Simulation summary

We ran DFT-HSE06 on K3CrS3 (space group C2/m, monoclinic) and found that its theoretical electronic band gap is 1.19 eV.

When Co2FeGeO6 (space group R3) is calculated with DFT-HSE06, the theoretical electronic band gap is 2.96 eV.

When Rb3Pd2Br7 (space group I4/mmm) is calculated with r2SCAN+rVV10, the theoretical electronic band gap is 0.22 eV.

When Cs2LaNdSe4 (space group P2/m, monoclinic) is calculated with DFT-HSE06 (remark: 4f levels left out), the theoretical electronic band gap is 2.72 eV.

When KZrS2F (space group P2_1/m, monoclinic) is calculated with DFT-HSE06, the theoretical electronic band gap is 2.58 eV.

When Ti2Zn17 (space group R-3m, rhombohedral) is calculated with DFT-r2SCAN, the theoretical electronic band gap is 0.00 eV.

We ran DFT-r2SCAN on Zr5Pd3 (space group Pmmm, orthorhombic) and found that its theoretical electronic band gap is 0.00 eV.

When C15H9NO3 (space group P2_1, monoclinic) is calculated with DFT-HSE06, the theoretical electronic band gap is 2.68 eV.